Simulation summary

At the r2SCAN+SOC level, a tetragonal AgAl3(110) slab (P4/nmm, no. 129) (10.2 Å film) (remark: doubtful: it includes the strain energy of another functional's geometry) shows a γ_surf of 1.05 J/m².